Compound; Space group; Method; Energy of formation [eV per atom]
AlInCuTe₄; Pmma; r2SCAN+rVV10; -0.32
Fe₃NS₂; Imm2; r2SCAN; -0.36
BaNi2TiO6; Cm; r2SCAN+U; -2.17
Fe2MoO6; P63/m; r2SCAN+U; -1.69
FeCoSr₄N₄; P2₁/m; r2SCAN; -0.70
Al₃Ir₄Mn₂; I4/mmm; r2SCAN; -0.83
Bi₂PdMg; P3̄m1; r2SCAN+rVV10; -0.28
AlGaS₃; Cc; HSE06; -0.99
Ti₂SrH₆; Pnma; r2SCAN; -0.52
NbHfTh₂Sb₂; Immm; r2SCAN; -0.66
Cu₃Bi₂Cs₃S₆; C2/m; r2SCAN; -0.73
ScSbSe₂; P2₁/m; r2SCAN+rVV10; -1.24
In₃CuSi₂; P1̄; r2SCAN; 0.03
HfGaSbO₆; Pnc2; r2SCAN+rVV10; -2.49
Al₄Co₈Fe₃Zr; Pm3̄m; r2SCAN; -0.38
Mo₂WMgSe₆; C2/c; r2SCAN+rVV10; -0.75
V₂ZrO₆; Pbca; r2SCAN+U+rVV10; -2.90
Fe₃TaC; P4/mmm; r2SCAN; -0.17
Cs4HgS2; R-3m; r2SCAN+rVV10; -1.05
NiSr₄O₅; I4̄; r2SCAN+U; -2.64
Ga₂InGe₃; Amm2; r2SCAN; 0.06
ZnRhTa; I4mm; r2SCAN; -0.33
SbO₅As; C2/c; r2SCAN+rVV10; -1.43
Ga₅Ni₆Mg₂; Pm3̄; r2SCAN; -0.36